Simulation summary

Calculations on a surface Ti atom (bonded to 5 O, and to O of the adsorbate; 0.7 Å below the adsorbate-free surface's top heavy atom) beside intact adsorbed hexafluoroacetylacetone (enol) on bare anatase TiO2(101) (coverage 0.86 per nm²) with PBEsol ΔSCF on r2SCAN+rVV10 geometries (remark: its lab check passed, but had no case like this; its calibration, in a metal, may not carry over; at best metastable, as a reacted form is lower; less sure, as electrons probably drifted into a level that the hole pulls down; less sure for a transition metal in a compound) yield an E_B(Ti 2p3/2) (adsorbate-free surface E_vac = 0, calibrated to one experimental line) of 462.94 eV. With PBEsol ΔSCF on r2SCAN+rVV10 geometries, we obtain for a surface Ti atom (bonded to 3 N, and to 3 O of the adsorbate; 0.1 Å above the adsorbate-free surface's top heavy atom) beside reacted RuO4 (split into Ru (on Ti) and 4 × O (on Ti)) on bare TiN(111), ending in Ti (coverage 1.08 × 10¹⁴ cm⁻²) (remark: its lab check passed, but had no case like this; its calibration, in a metal, may not carry over; other products may be lower) a BE(Ti 2p3/2) relative to the Fermi edge with single-line experimental calibration of 455.27 eV. Calculations on a Ti atom (in C6H18N3Ti; bonded to 3 N and H, and to 2 Si of the surface) of reacted TiCp(NMe2)3 (split into C6H18N3Ti (on Si and Ti) and C5H5 (on Ti)) on bare (001) surface of C54-TiSi₂ (coverage 0.64 × 10¹⁴ cm⁻²) with PBEsol ΔSCF on r2SCAN+rVV10 geometries (remark: its lab check passed, but had no case like this; the thin slab distorts; the surface is metastable, as it has a lower form; its calibration, in a metal, may not carry over; other products may be lower; less sure for a transition metal in a compound) yield a BE(Ti 2p3/2) relative to the Fermi edge with single-line experimental calibration of 454.42 eV.